Simulation summary

amorphous In-Ga-Zn-O (In:Ga:Zn = 3:1:1), O atom (of a hydroxyl; neighbours Ga at 1.94 Å (which has 4 O), Zn at 2.06 Å (4 O); H at 0.972 Å; 0.97 Å from the defect) at interstitial H (charge +1; as a hydroxyl; nearest metals Ga at 2.4 Å, Zn at 2.7 Å, Zn at 2.8 Å, Zn at 2.9 Å and Ga at 3.0 Å), broadened by 1 eV, energy scale aligned to the experimental peak of ZnO by LAK with a full core hole on r²SCAN geometries (remark: not checked against measurements; a learned potential made the glass) → σ_peak (O K-edge absorption, 1st of 3 peaks) 1.31 Mb, oxygen K-edge photoabsorption cross section at peak 2 of 3 1.30 Mb, maximum cross-section of the 3rd of 3 peaks in the O K-edge absorption spectrum 0.54 Mb
amorphous In-Ga oxide (In:Ga = 1:1), O atom (neighbours In at 2.16 Å (which has 6 O), In at 2.16 Å (6 O), In at 2.22 Å (5 O), In at 2.32 Å (4 O); 3.7 Å from the defect) at an O vacancy (charge 0; the missing O was bonded to 4 In; nearest metals In at 1.7 Å, In at 2.1 Å, In at 2.5 Å, In at 2.6 Å and Ga at 3.8 Å), 1 eV broadening, energy scale calibrated to ZnO's measured peak by r²SCAN with a full core hole (remark: not checked against measurements; a learned potential made the glass; includes a lasting rearrangement of the glass) → σ_peak (O K-edge absorption, 1st of 3 peaks) 1.10 Mb, oxygen K-edge photoabsorption cross section at peak 2 of 3 0.89 Mb, maximum cross-section of the 3rd of 3 peaks in the O K-edge absorption spectrum 0.51 Mb
amorphous InGaZnO4 (cooled at 3 K/ps), O atom (neighbours Ga at 1.87 Å (which has 4 O), Ga at 1.91 Å (5 O), Zn at 2.15 Å (4 O), Zn at 2.24 Å (3 O); 3.17 Å from the defect) at an O vacancy (charge 0; the missing O was bonded to 1 Ga and 3 Zn; nearest metals Ga at 1.6 Å, Zn at 1.8 Å, Zn at 1.8 Å, Zn at 3.1 Å and Ga at 3.4 Å), 1 eV broadening, energy scale calibrated to ZnO's measured peak by r²SCAN with half a core hole (remark: not checked against measurements; a learned potential made the glass) → σ_peak (O K-edge absorption, 1st of 3 peaks) 1.39 Mb, oxygen K-edge photoabsorption cross section at peak 2 of 3 1.47 Mb, maximum cross-section of the 3rd of 3 peaks in the O K-edge absorption spectrum 0.44 Mb
amorphous In-Ga-Zn-O (In:Ga:Zn = 5:1:3), O atom (neighbours Zn at 1.94 Å (which has 4 O), Zn at 1.98 Å (4 O), Zn at 2.01 Å (4 O), In at 2.28 Å (6 O)), lower-energy rearrangement of defect-free quenched sample 2, with a broadening of 1 eV, photon energies calibrated to the peak measured for ZnO by r²SCAN with a full core hole (remark: not checked against measurements; a learned potential made the glass) → σ_peak (O K-edge absorption, 1st of 3 peaks) 0.96 Mb, oxygen K-edge photoabsorption cross section at peak 2 of 3 0.94 Mb, maximum cross-section of the 3rd of 3 peaks in the O K-edge absorption spectrum 0.56 Mb
non-crystalline In-Ga oxide of metal composition In:Ga = 3:1, mean spectrum of 8 random O atoms, defect-free, melt-quenched sample 4, broadened by 1 eV, energy scale aligned to the experimental peak of ZnO by r²SCAN with a full core hole (remark: not checked against measurements; a learned potential made the glass) → σ_peak (O K-edge absorption, 1st of 2 peaks) 0.95 Mb, oxygen K-edge photoabsorption cross section at peak 2 of 2 0.74 Mb
non-crystalline In-Zn oxide of metal composition In:Zn = 1:3, O atom (neighbours Zn at 1.94 Å (which has 4 O), Zn at 2.01 Å (4 O), Zn at 2.03 Å (4 O), In at 2.06 Å (5 O)), lower-energy rearrangement of defect-free quenched sample 3, with a broadening of 1 eV, photon energies calibrated to the peak measured for ZnO by LAK with a full core hole on r²SCAN geometries (remark: not checked against measurements; a learned potential made the glass) → σ_peak (O K-edge absorption, 1st of 4 peaks) 0.74 Mb, oxygen K-edge photoabsorption cross section at peak 2 of 4 0.90 Mb, maximum cross-section of the 3rd of 4 peaks in the O K-edge absorption spectrum 0.48 Mb, oxygen K-edge X-ray absorption cross section at peak 4 of 4 0.48 Mb
am-Ga₂O₃, O atom (neighbours Ga at 1.83 Å (which has 4 O), Ga at 1.83 Å (4 O), Ga at 2.02 Å (6 O)), defect-free, melt-quenched sample 1, broadened by 1 eV, energy scale aligned to the experimental peak of ZnO by r²SCAN with a full core hole (remark: not checked against measurements; a learned potential made the glass) → σ_peak (O K-edge absorption, 1st of 4 peaks) 0.91 Mb, oxygen K-edge photoabsorption cross section at peak 2 of 4 0.98 Mb, maximum cross-section of the 3rd of 4 peaks in the O K-edge absorption spectrum 0.99 Mb, oxygen K-edge X-ray absorption cross section at peak 4 of 4 0.46 Mb
amorphous In-Ga-Zn oxide (In:Ga:Zn = 1:1:2), O atom (of a hydroxyl; neighbours Zn at 1.96 Å (which has 4 O), In at 2.13 Å (5 O); H at 0.979 Å; 0.98 Å from the defect) at interstitial H (charge +1; as a hydroxyl; nearest metals Zn at 2.3 Å, In at 2.5 Å, Zn at 2.6 Å, In at 2.7 Å and Zn at 3.2 Å), 1 eV broadening, energy scale calibrated to ZnO's measured peak by r²SCAN with half a core hole (remark: not checked against measurements; a learned potential made the glass) → σ_peak of the O K-edge absorption (single peak) 1.38 Mb
amorphous In-Ga-Zn-O (In:Ga:Zn = 4:2:3), O atom (neighbours Ga at 1.87 Å (which has 4 O), In at 2.22 Å (6 O), In at 2.32 Å (6 O)), defect-free, melt-quenched sample 1, broadened by 1 eV, energy scale aligned to the experimental peak of ZnO by r²SCAN with half a core hole (remark: not checked against measurements; a learned potential made the glass) → σ_peak (O K-edge absorption, 1st of 2 peaks) 0.99 Mb, oxygen K-edge photoabsorption cross section at peak 2 of 2 1.11 Mb
amorphous In-Ga-Zn-O (In:Ga:Zn = 2:1:1), O atom (neighbours Ga at 2.01 Å (which has 5 O), In at 2.07 Å (5 O), In at 2.08 Å (6 O), Zn at 2.18 Å (5 O)), lower-energy rearrangement of defect-free quenched sample 2, with a broadening of 1 eV, photon energies calibrated to the peak measured for ZnO by r²SCAN with half a core hole (remark: not checked against measurements; a learned potential made the glass) → σ_peak (O K-edge absorption, 1st of 3 peaks) 1.17 Mb, oxygen K-edge photoabsorption cross section at peak 2 of 3 0.90 Mb, maximum cross-section of the 3rd of 3 peaks in the O K-edge absorption spectrum 0.82 Mb
amorphous In-Ga-Zn oxide (In:Ga:Zn = 10:1:1), O atom (neighbours In at 2.11 Å (which has 5 O), In at 2.15 Å (5 O), In at 2.18 Å (6 O), In at 2.35 Å (6 O)), defect-free, quenched sample 4, 1 eV broadening, energy scale calibrated to ZnO's measured peak by LAK with a full core hole on r²SCAN geometries (remark: not checked against measurements; a learned potential made the glass) → σ_peak (O K-edge absorption, 1st of 2 peaks) 0.82 Mb, oxygen K-edge photoabsorption cross section at peak 2 of 2 0.78 Mb
non-crystalline In-Zn oxide of metal composition In:Zn = 1:1, O atom (neighbours Zn at 1.92 Å (which has 4 O), In at 2.15 Å (6 O), In at 2.18 Å (6 O), In at 2.26 Å (6 O)), defect-free, melt-quenched sample 4, broadened by 1 eV, energy scale aligned to the experimental peak of ZnO by LAK with a full core hole on r²SCAN geometries (remark: not checked against measurements; a learned potential made the glass) → σ_peak (O K-edge absorption, 1st of 4 peaks) 0.98 Mb, oxygen K-edge photoabsorption cross section at peak 2 of 4 0.63 Mb, maximum cross-section of the 3rd of 4 peaks in the O K-edge absorption spectrum 0.59 Mb, oxygen K-edge X-ray absorption cross section at peak 4 of 4 0.39 Mb
amorphous In-Ga-Zn-O (In:Ga:Zn = 2:2:1), mean spectrum of 8 random O atoms, defect-free, melt-quenched sample 3, broadened by 1 eV, energy scale aligned to the experimental peak of ZnO by r²SCAN with half a core hole (remark: not checked against measurements; a learned potential made the glass) → σ_peak (O K-edge absorption, 1st of 2 peaks) 0.92 Mb, oxygen K-edge photoabsorption cross section at peak 2 of 2 0.88 Mb
amorphous In-Ga-Zn oxide (In:Ga:Zn = 1:1:4), O atom (neighbours Ga at 1.86 Å (which has 4 O), Ga at 1.87 Å (4 O), Zn at 1.89 Å (4 O)), defect-free, quenched sample 3, 1 eV broadening, energy scale calibrated to ZnO's measured peak by r²SCAN with a full core hole (remark: not checked against measurements; a learned potential made the glass) → σ_peak (O K-edge absorption, 1st of 2 peaks) 1.34 Mb, oxygen K-edge photoabsorption cross section at peak 2 of 2 0.42 Mb
amorphous In-Ga-Zn-O (In:Ga:Zn = 1:3:2), O atom (neighbours Ga at 1.85 Å (which has 4 O), Ga at 1.93 Å (4 O), Ga at 2.05 Å (5 O)), defect-free, melt-quenched sample 2, broadened by 1 eV, energy scale aligned to the experimental peak of ZnO by r²SCAN with half a core hole (remark: not checked against measurements; a learned potential made the glass) → σ_peak (O K-edge absorption, 1st of 2 peaks) 1.14 Mb, oxygen K-edge photoabsorption cross section at peak 2 of 2 1.24 Mb
am-In₂O₃, O atom (neighbours In at 2.15 Å (which has 6 O), In at 2.15 Å (5 O), In at 2.22 Å (6 O), In at 2.60 Å (5 O)), defect-free, melt-quenched sample 1, broadened by 1 eV, energy scale aligned to the experimental peak of ZnO by r²SCAN with a full core hole (remark: not checked against measurements; a learned potential made the glass) → σ_peak (O K-edge absorption, 1st of 3 peaks) 0.97 Mb, oxygen K-edge photoabsorption cross section at peak 2 of 3 0.81 Mb, maximum cross-section of the 3rd of 3 peaks in the O K-edge absorption spectrum 0.67 Mb
amorphous In-Ga-Zn-O (In:Ga:Zn = 5:1:6), O atom (of a hydroxyl; neighbours Zn at 2.03 Å (which has 4 O), In at 2.25 Å (6 O), In at 2.33 Å (6 O); H at 0.971 Å; 0.97 Å from the defect) at interstitial H (charge +1; as a hydroxyl; nearest metals Zn at 2.4 Å, Zn at 2.6 Å, In at 2.7 Å, In at 2.9 Å and Zn at 3.0 Å), broadened by 1 eV, energy scale aligned to the experimental peak of ZnO by LAK with a full core hole on r²SCAN geometries (remark: not checked against measurements; a learned potential made the glass) → σ_peak (O K-edge absorption, 1st of 2 peaks) 1.53 Mb, oxygen K-edge photoabsorption cross section at peak 2 of 2 0.87 Mb